Simulation summary

gas-phase dissociative electron attachment e⁻ + SbMe2(OiPr) → SbMe(OiPr) + CH3⁻; ωB97M-V//ωB97X-D3(BJ) (remark: not checked against measurements); reaction threshold energy from thermochemistry at 0 K: 2.46 eV
gas-phase dissociative electron attachment e⁻ + SiPhCl2 → SiPhCl⁻ + Cl; CCSD(T)//ωB97X-D3(BJ) (remark: not checked against measurements); reaction threshold energy from thermochemistry at 0 K: 1.99 eV
gas-phase dissociative electron attachment e⁻ + Nb(NtBu)Cl → Nb(NtBu) + Cl⁻; CCSD(T)//ωB97X-D3(BJ) (remark: not checked against measurements; some of this molecule's thresholds have a large triples correction); reaction threshold energy from thermochemistry at 0 K: 1.22 eV
gas-phase dissociative electron attachment e⁻ + ScCl3(OMe2) → ScCl2(OMe2)⁻ (as loosely held pieces) + Cl; B2GP-PLYP-D3(BJ)//ωB97X-D3(BJ) (remark: not checked against measurements); reaction threshold energy from thermochemistry at 0 K: 5.12 eV
gas-phase ion-pair formation e⁻ + Mg(OiPr)2 → Mg(OiPr)⁻ + OiPr⁺ (rearranged) + e⁻; B2GP-PLYP-D3(BJ)//ωB97X-D3(BJ) (remark: not checked against measurements); reaction threshold energy from thermochemistry at 0 K: 8.56 eV
gas-phase dissociative ionization e⁻ + Fe(C4H6)(CO) → Fe(CO)⁺ + 1,3-C4H6 + 2 e⁻, ligand: butadiene; CCSD(T)//ωB97X-D3(BJ) (remark: not checked against measurements; a large triples correction); reaction threshold energy from thermochemistry at 0 K: 9.32 eV
gas-phase dissociative electron attachment e⁻ + IrCp(NCMe) → Ir(NCMe)⁻ (rearranged) + Cp, NCMe: acetonitrile; ωB97M-V//ωB97X-D3(BJ) (remark: not checked against measurements; a ground state's spin is unsure); reaction threshold energy from thermochemistry at 0 K: 3.68 eV
gas-phase dissociative ionization e⁻ + Hf(NH2)2(NMe2)2 → Hf(NH2)2(NMe2) + NMe2⁺ (rearranged) + 2 e⁻; PBE0-D3(BJ)//ωB97X-D3(BJ) (remark: not checked against measurements); reaction threshold energy from thermochemistry at 0 K: 9.76 eV
gas-phase dissociative ionization e⁻ + TeMe(SMe) → TeMe + SMe⁺ (rearranged) + 2 e⁻; r2SCAN-D4//ωB97X-D3(BJ) (remark: not checked against measurements); reaction threshold energy from thermochemistry at 0 K: 10.07 eV
gas-phase ion-pair formation e⁻ + YH(NMe2)2 → YH(NMe2)⁻ + NMe2⁺ (rearranged) + e⁻; r2SCAN-D4//ωB97X-D3(BJ) (remark: not checked against measurements); reaction threshold energy from thermochemistry at 0 K: 8.86 eV
the gas-phase dissociative electron attachment e⁻ + SiF3(OSiMe3) → SiF2(OSiMe3)⁻ + F; CCSD(T)//ωB97X-D3(BJ) (remark: not checked against measurements); reaction threshold energy from thermochemistry at 0 K: 5.03 eV
the gas-phase dissociative electron attachment e⁻ + CoCp(C2Me2) → CoCp⁻ + MeC≡CMe, C2Me2: 2-butyne; PBE0-D3(BJ)//ωB97X-D3(BJ) (remark: not checked against measurements; a ground state's spin is unsure; a structure keeps a stray imaginary mode); reaction threshold energy from thermochemistry at 0 K: 1.29 eV